{"compound": "gaseous GeCl2(OiPr)", "system": "name: dichloro(isopropoxo)germanium", "method": "ωB97M-V without VV10//ωB97X-D3(BJ)", "permanent dipole moment [D]": 2.70}
{"compound": "gaseous GeMeCl", "system": "name: chloro(methyl)germanium", "method": "ωB97M-V without VV10//ωB97X-D3(BJ)", "permanent dipole moment [D]": 2.35}
{"compound": "gaseous YCp2(NCO)", "method": "PBE0-D3(BJ)", "permanent dipole moment [D]": 4.67, "energy of the highest-lying occupied molecular orbital [eV]": -6.73, "calculated HOMO–LUMO gap [eV]": 5.07, "E_ZPE [kJ mol⁻¹]": 473.9, "standard absolute molar entropy, 298 K [J/(mol K)]": 502, "harmonic ν̃ of the most intense IR band [cm-1]": 2316}
{"compound": "gaseous AuMe3(PMe3)", "method": "PBE0-D3(BJ)", "permanent dipole moment [D]": 5.49, "energy of the highest-lying occupied molecular orbital [eV]": -6.14, "calculated HOMO–LUMO gap [eV]": 5.65, "E_ZPE [kJ mol⁻¹]": 587.7, "standard absolute molar entropy, 298 K [J/(mol K)]": 509, "harmonic ν̃ of the most intense IR band [cm-1]": 974}